First-principles data

r²SCAN+rVV10 run on amorphous WO3 with an OH density of 4.1 nm⁻², as a model of native W oxide, H2O adsorbed on a full inhibitor layer of trimethoxy(propyl)silane (bound by Si(nPr)(OMe)3 + H* → SiC5H13O2* + CH4O; 2.0 per nm²), 1.46 nm² cell (remark: one patch of a glass that a learned potential made) finished: shortest distance from the molecule's H to the surface's O = 1.90 Å, net Bader charge of the adsorbed molecule = -0.01 e
r²SCAN+rVV10 run on disordered RuO2/Ru(0001) with 3.8 OH nm⁻², a stand-in for ruthenium's native oxide, bis(cyclopentadienyl)cobalt adsorbed, 1.57 nm² cell (remark: crowded by its periodic images; one patch of a glass that a learned potential made; the adsorbed molecule is an ion) finished: shortest distance from the molecule's H to the surface's O = 2.17 Å, net Bader charge of the adsorbed molecule = 0.92 e
r²SCAN+rVV10 run on TiN(111), with a full layer of O in the places of the next N, and H on one O in three, carrying the product of O-H* + Mo(NMe2)4 → O-Mo(NMe2)3* + HNMe2, H2 adsorbed, 0.93 nm² cell (remark: the precursor's own reaction is doubtful) finished: shortest distance from the molecule's H to the surface's O = 2.40 Å, net Bader charge of the adsorbed molecule = 0.00 e
r²SCAN+rVV10 run on non-crystalline SiO2 with 4.1 surface OH groups per square nanometer, tris(methylcyclopentadienyl)yttrium adsorbed on a full inhibitor layer of (dimethylamino)trimethylsilane (bound by SiMe3(NMe2) + H* → SiC3H9* + C2H7N; 2.8 per nm²), less one molecule per cell,, 1.45 nm² cell (remark: one patch of a glass that a learned potential made; the slab has a lower form) finished: shortest distance from the molecule's H to the surface's O = 2.40 Å, height of the precursor's Y above the undisturbed layer's top heavy atom = 1.6 Å, net Bader charge of the adsorbed molecule = 0.02 e
r²SCAN+rVV10 run on amorphous MoO3 with 4.1 × 10¹⁴ OH/cm² (model of Mo native oxide), tricarbonyl(trimethylenemethane)ruthenium adsorbed on a full inhibitor layer of bis(dimethylamino)dimethylsilane (bound by SiMe2(NMe2)2 + H* → SiC4H12N* + C2H7N; 2.0 per nm²), 1.46 nm² cell (remark: one patch of a glass that a learned potential made) finished: shortest distance from the molecule's H to the surface's O = 2.41 Å, height of the precursor's Ru above the undisturbed layer's top heavy atom = 0.9 Å, net Bader charge of the adsorbed molecule = 0.00 e